Simulation summary

- tetragonal ordered ZnS₀.₇₅Se₀.₂₅ (No. 139): PBEsol mean atomic volume 16 Å3/atom
- trigonal ZrVSe₃Te (No. 156): PBEsol+DMFT long-time d-shell moment in the paramagnet (maximum over sites) 1.218 μ_B, highest instantaneous on-site magnetic moment of the d electrons 2.140 μ_B, quasiparticle mass enhancement factor m*/m_b 2.218